Simulation summary

K2TcFCl5 (I4mm)
functional: r2SCAN meta-GGA
lattice constant a: 7.071 Å
lattice constant c: 8.908 Å
density: 2.776 g/cm³
mean distance to the nearest neighbour: 2.472 Å

L12 Fe₃Ga, uniaxially strained by -1.5% along [111]
functional: HSE06 hybrid DFT
calculated band gap: 0.00 eV

rhenium chromium silicide Re₄CrSi₃ (I4/mcm)
functional: DFT (PBEsol)
formation energy: -0.22 eV per atom

Br₂ClV (Ama2)
functional: r2SCAN+rVV10
volume: 26.4 Å³ per atom

BaGdIO₆ (P312)
functional: SevenNet-0 (machine-learned potential)
volume: 17.6 Å³ per atom

yttrium copper aluminum germanide YCuAl₄Ge₂ (R3̄m)
functional: DFT (PBEsol)
calculated band gap: 0.00 eV

SSbSc₂ (R3̄m)
functional: r2SCAN meta-GGA
bulk modulus: 83 GPa

In3Al2GaN5As (Cm)
functional: r2SCAN meta-GGA
shortest distance from Ga to its first shell of neighbours: 2.039 Å
longest distance from Ga to its first shell of neighbours: 2.322 Å